Simulation summary

PBEsol predicts that vanadium substituting for Mo (site 3 of 3) in TiMoN2 (space group C2/m) (1 in 8) has a lattice constant a of 9.799 Å, a unit-cell edge length b of 5.654 Å, a c of 5.504 Å, an average distance from the impurity site to the 6 nearest atoms of 2.086 Å and a relative change in mean atomic volume of -0.789 %.

r²SCAN gives GaAlAs2 (space group Cm) a lattice constant a of 6.948 Å, a unit-cell edge length b of 12.03 Å and a c of 6.949 Å.

PBE gives a N_{O} center (site 3 of 8) in ordered Hf0.25Zr0.25Ti0.5O2 (space group Pm) (1 in 16) a lattice constant a of 6.294 Å, a unit-cell edge length b of 3.904 Å, a c of 9.361 Å, an average distance from the impurity site to the 2 nearest atoms of 1.974 Å and a relative change in mean atomic volume of 0.895 %.

PBE gives Mg5Au (space group R32) a lattice constant a of 5.347 Å, a c of 14.81 Å, a mass density of 4.326 g/cm^3, an average distance from each atom to its closest neighbor of 3.036 Å and a separation of the closest pair of atoms of 3.026 Å.

r²SCAN predicts that a Sb_{Te} center (next to 3 Cd and 1 Mg) in ordered Mg0.5Cd0.5Te (space group P3m1) (1 in 18) has a lattice constant a of 4.588 Å, a c of 7.568 Å, an average distance from the impurity site to the 4 nearest atoms of 2.794 Å and a relative change in mean atomic volume of -0.061 %.

PBEsol predicts that a Ti_{Nb} center (site 2 of 2) in LaYNb2O8 (space group C2) (1 in 4) has a lattice constant a of 7.095 Å, a unit-cell edge length b of 11.17 Å, a c of 5.068 Å, an average distance from the impurity site to the 4 nearest atoms of 1.862 Å and a relative change in mean atomic volume of -0.726 %.

PBEsol predicts that Na2TiO3 (space group C2/c) has a lattice constant a of 5.301 Å, a unit-cell edge length b of 9.185 Å, a c of 10.90 Å, a mass density of 3.601 g/cm^3, an average distance from each atom to its closest neighbor of 2.070 Å and a β (conventional cell) of 99.67 degrees. As measured, Na2TiO3 (phase not stated) has a density of 3.19 g/cm³.

PBE gives HfTiO4 (space group C2/m) a lattice constant a of 10.99 Å, a unit-cell edge length b of 3.958 Å, a c of 7.723 Å, a mass density of 6.128 g/cm^3, an average distance from each atom to its closest neighbor of 1.953 Å and a β (conventional cell) of 110.4 degrees. As measured, HfTiO4 (Pbcn) has a density of 7.21 g/cm³.

PBE predicts that LiAgF2 (space group Pmn21) has a lattice constant a of 3.133 Å, a unit-cell edge length b of 6.800 Å, a c of 5.081 Å, a mass density of 4.688 g/cm^3, an average distance from each atom to its closest neighbor of 1.985 Å and a separation of the closest pair of atoms of 1.869 Å.

PBEsol predicts that L12 Fe3Pt has a lattice constant a of 3.672 Å, a mass density of 12.16 g/cm^3, an average distance from each atom to its closest neighbor of 2.596 Å and a separation of the closest pair of atoms of 2.596 Å. When it is measured, a = 3.75 Å (L1_2).

PBEsol predicts that Sc2InGaN4 (space group R-3m) has a lattice constant a of 3.179 Å and a c of 30.32 Å.

PBE+D3(BJ) gives an In_{Sn} center (site 2 of 2) in TiSn3Se8 (space group P-3m1) (1 in 9) a lattice constant a of 3.767 Å, a c of 23.38 Å, an average distance from the impurity site to the 6 nearest atoms of 2.734 Å and a relative change in mean atomic volume of -1.230 %.